Simulation summary

Compound	Case	Functional	Remark	Result
amorphous Ga-Zn oxide (Ga:Zn = 2:1)	Zn atom (bonded to 5 O; to 4 O without the defect; 3.10 Å from the defect) at interstitial H (charge -1; as a hydroxyl; nearest metals Ga at 2.2 Å, Ga at 2.2 Å, Zn at 2.4 Å, Ga at 2.9 Å and Ga at 3.1 Å)	DFT-r2SCAN	such values missed their lab check; a learned potential made the glass; metals trap two of the electrons	quadrupole coupling C_Q of ⁶⁷Zn 21.5 MHz; field-gradient asymmetry η 0.85
amorphous phase of In-Ga-Zn-O with 2:1:3 cation stoichiometry	Zn atom (bonded to 5 O; to 4 O without the defect; 3.46 Å from the defect) at interstitial H (charge +1; as a hydroxyl; nearest metals Zn at 2.3 Å, Zn at 2.5 Å, Zn at 2.5 Å, Zn at 2.6 Å and Ga at 2.8 Å)	DFT-r2SCAN	such values missed their lab check; a learned potential made the glass; the sign means little, as η is near 1	quadrupole coupling C_Q of ⁶⁷Zn -11.1 MHz; field-gradient asymmetry η 0.91
amorphous Ga-Zn-O with Ga:Zn = 1:5	Zn atom (bonded to 4 O; 2.95 Å from the defect) at interstitial H (charge -1; as H on metal; nearest metals Zn at 1.6 Å, Zn at 1.7 Å, Zn at 2.5 Å, Zn at 3.0 Å and Ga at 3.0 Å)	HSE06 on r2SCAN geometries	such values missed their lab check; a learned potential made the glass; usually not the lowest form at this charge; includes a lasting rearrangement of the glass	quadrupole coupling C_Q of ⁶⁷Zn -31.3 MHz
amorphous In-Zn oxide (In:Zn = 1:2)	Zn atom (neighbours O at 1.90, 1.92 and 1.96 Å; nearest metal Zn at 2.91 Å; 2.24 Å from the defect) at an O vacancy (charge +2; the missing O was bonded to 2 In and 2 Zn; nearest metals In at 2.2 Å, Zn at 2.2 Å, In at 2.3 Å, Zn at 2.8 Å and Zn at 3.4 Å)	DFT-r2SCAN	such values missed their lab check; a learned potential made the glass	quadrupole coupling C_Q of ⁶⁷Zn 49.6 MHz; field-gradient asymmetry η 0.43
amorphous In-Zn oxide (In:Zn = 5:1)	Zn atom (bonded to 4 O; 3.59 Å from the defect) at an O vacancy holding one H (charge +1; as H on metal; the missing O was bonded to 3 In; nearest metals In at 2.0 Å, In at 2.0 Å, In at 2.2 Å, Zn at 3.3 Å and In at 3.6 Å)	DFT-r2SCAN	such values missed their lab check; a learned potential made the glass	quadrupole coupling C_Q of ⁶⁷Zn 37.6 MHz; field-gradient asymmetry η 0.13
amorphous Ga-Zn-O with Ga:Zn = 1:2	Zn atom (bonded to 4 O at 1.91 to 2.11 Å) (the higher in coupling of 2 such), defect-free, quenched sample 5	HSE06 on r2SCAN geometries	such values missed their lab check; a learned potential made the glass	quadrupole coupling C_Q of ⁶⁷Zn 19.9 MHz
amorphous In-Zn-O with In:Zn = 1:5	Zn atom (bonded to 4 O; 3.40 Å from the defect) at an O vacancy holding one H (charge +1; as H on metal; the missing O was bonded to 4 Zn; nearest metals Zn at 1.9 Å, Zn at 2.0 Å, Zn at 2.2 Å, Zn at 2.3 Å and Zn at 2.7 Å)	HSE06 on r2SCAN geometries	such values missed their lab check; a learned potential made the glass; the sign means little, as η is near 1	quadrupole coupling C_Q of ⁶⁷Zn -22.5 MHz
amorphous phase of In-Ga-Zn-O with 3:1:1 cation stoichiometry	Zn atom (bonded to 4 O; to 3 O without the defect; 3.31 Å from the defect) at an O vacancy (charge +2; the missing O was bonded to 3 In; nearest metals In at 2.4 Å, In at 2.5 Å, In at 3.0 Å, Zn at 3.1 Å and In at 3.2 Å)	HSE06 on r2SCAN geometries	such values missed their lab check; a learned potential made the glass	quadrupole coupling C_Q of ⁶⁷Zn 33.0 MHz
amorphous In-Zn oxide (In:Zn = 2:1)	Zn atom (bonded to 4 O; 3.16 Å from the defect) at interstitial H (charge +1; as a hydroxyl; nearest metals Zn at 2.4 Å, Zn at 2.5 Å, Zn at 2.5 Å, In at 2.8 Å and Zn at 2.9 Å)	DFT-r2SCAN	such values missed their lab check; a learned potential made the glass	quadrupole coupling C_Q of ⁶⁷Zn 25.6 MHz; field-gradient asymmetry η 0.20
amorphous phase of In-Ga-Zn-O with 5:1:3 cation stoichiometry	Zn atom (bonded to 4 O; 3.96 Å from the defect) at interstitial H (charge -1; as H on metal; nearest metals In at 1.8 Å, In at 1.9 Å, Zn at 2.7 Å, Zn at 3.4 Å and In at 3.4 Å)	DFT-r2SCAN	such values missed their lab check; a learned potential made the glass; usually not the lowest form at this charge; includes a lasting rearrangement of the glass	quadrupole coupling C_Q of ⁶⁷Zn 19.5 MHz; field-gradient asymmetry η 0.55
amorphous Ga-Zn-O with Ga:Zn = 1:1	Zn atom (bonded to 4 O at 1.92 to 2.03 Å), defect-free, quenched sample 6	DFT-r2SCAN	such values missed their lab check; a learned potential made the glass	quadrupole coupling C_Q of ⁶⁷Zn 24.6 MHz; field-gradient asymmetry η 0.19
amorphous In-Zn-O with In:Zn = 1:3	Zn atom (bonded to 5 O at 2.03 to 2.12 Å), defect-free, quenched sample 5	DFT-r2SCAN	such values missed their lab check; a learned potential made the glass	quadrupole coupling C_Q of ⁶⁷Zn 19.0 MHz; field-gradient asymmetry η 0.10
amorphous phase of In-Ga-Zn-O with 1:3:6 cation stoichiometry	Zn atom (bonded to 4 O; 3.78 Å from the defect) at an O vacancy (charge 0; the missing O was bonded to 2 Ga and 2 Zn; nearest metals Ga at 1.5 Å, Zn at 1.6 Å, Zn at 2.3 Å, Ga at 2.7 Å and Ga at 3.5 Å)	LAK on r2SCAN geometries	such values missed their lab check; a learned potential made the glass	quadrupole coupling C_Q of ⁶⁷Zn -14.2 MHz
amorphous phase of In-Ga-Zn-O with 1:1:2 cation stoichiometry	Zn atom (bonded to 4 O at 1.88 to 2.32 Å), defect-free, quenched sample 7	HSE06 on r2SCAN geometries	such values missed their lab check; a learned potential made the glass	quadrupole coupling C_Q of ⁶⁷Zn 34.3 MHz
amorphous phase of In-Ga-Zn-O with 5:1:6 cation stoichiometry	Zn atom (bonded to 4 O; 2.83 Å from the defect) at an O vacancy holding one H (charge +1; as H on metal; the missing O was bonded to 2 In and 2 Zn; nearest metals Zn at 1.7 Å, In at 2.0 Å, In at 2.6 Å, Zn at 2.8 Å and Zn at 3.0 Å)	DFT-r2SCAN	such values missed their lab check; a learned potential made the glass	quadrupole coupling C_Q of ⁶⁷Zn 43.5 MHz; field-gradient asymmetry η 0.39
amorphous InGaZnO4 (cooled at 3 K/ps)	Zn atom (bonded to 4 O; 3.25 Å from the defect) at an O vacancy holding one H (charge -1; as H on metal; the missing O was bonded to 1 In, 1 Ga and 1 Zn; nearest metals Ga at 1.6 Å, In at 1.9 Å, Zn at 1.9 Å, Ga at 3.2 Å and In at 3.5 Å)	DFT-r2SCAN	such values missed their lab check; a learned potential made the glass; metals trap two of the electrons, and in HSE06 such forms are almost never as stable as charge +1; includes a lasting rearrangement of the glass; the sign means little, as η is near 1	quadrupole coupling C_Q of ⁶⁷Zn 20.7 MHz; field-gradient asymmetry η 0.92
amorphous phase of In-Ga-Zn-O with 1:3:2 cation stoichiometry	Zn atom (bonded to 4 O; 2.63 Å from the defect) at interstitial H (charge +1; as a hydroxyl; nearest metals Zn at 2.2 Å, Zn at 2.4 Å, In at 2.6 Å, Zn at 2.6 Å and Ga at 2.9 Å)	LAK on r2SCAN geometries	such values missed their lab check; a learned potential made the glass	quadrupole coupling C_Q of ⁶⁷Zn 36.2 MHz
amorphous phase of In-Ga-Zn-O with 1:4:1 cation stoichiometry	Zn atom (bonded to 4 O; 2.73 Å from the defect) at an O vacancy holding one H (charge +1; as H on metal; the missing O was bonded to 2 Ga; nearest metals Ga at 1.8 Å, Ga at 2.4 Å, Zn at 2.7 Å, Ga at 2.9 Å and Zn at 3.0 Å)	DFT-r2SCAN	such values missed their lab check; a learned potential made the glass	quadrupole coupling C_Q of ⁶⁷Zn -22.4 MHz; field-gradient asymmetry η 0.67
amorphous Ga-Zn-O with Ga:Zn = 5:1	Zn atom (neighbours O at 1.93, 1.93, 2.06 and 2.15 Å; nearest metal Ga at 3.09 Å; 2.27 Å from the defect) at an O vacancy (charge +2; the missing O was bonded to 3 Ga and 1 Zn; nearest metals Zn at 2.3 Å, Ga at 2.4 Å, Ga at 2.5 Å, Ga at 2.6 Å and Ga at 3.2 Å)	DFT-r2SCAN	such values missed their lab check; a learned potential made the glass; includes a lasting rearrangement of the glass	quadrupole coupling C_Q of ⁶⁷Zn -26.3 MHz; field-gradient asymmetry η 0.44
amorphous In-Ga-Zn oxide (In:Ga:Zn = 3:2:1)	Zn atom (bonded to 4 O; 2.94 Å from the defect) at an O vacancy (charge +2; the missing O was bonded to 2 In, 1 Ga and 1 Zn; nearest metals In at 2.4 Å, In at 2.5 Å, Ga at 2.6 Å, Zn at 2.9 Å and Zn at 3.0 Å)	LAK on r2SCAN geometries	such values missed their lab check; a learned potential made the glass	quadrupole coupling C_Q of ⁶⁷Zn 28.0 MHz
amorphous In-Zn-O with In:Zn = 1:1	Zn atom (bonded to 4 O; 3.93 Å from the defect) at interstitial H (charge -1; as a hydroxyl; nearest metals Zn at 2.5 Å, In at 2.6 Å, In at 2.8 Å, Zn at 2.8 Å and In at 3.5 Å)	LAK on r2SCAN geometries	such values missed their lab check; a learned potential made the glass; it may ionize in a larger cell; metals trap two of the electrons, and in HSE06 such forms are almost never as stable as charge +1; includes a lasting rearrangement of the glass	quadrupole coupling C_Q of ⁶⁷Zn 21.0 MHz
amorphous phase of In-Ga-Zn-O with 4:1:1 cation stoichiometry	Zn atom (bonded to 4 O and 1 H; to 4 O without the defect; 1.96 Å from the defect) at interstitial H (charge -1; as H on metal; nearest metals In at 1.8 Å, Zn at 2.0 Å, In at 2.6 Å, Ga at 3.0 Å and Ga at 3.2 Å)	LAK on r2SCAN geometries	such values missed their lab check; a learned potential made the glass; usually not the lowest form at this charge	quadrupole coupling C_Q of ⁶⁷Zn 22.6 MHz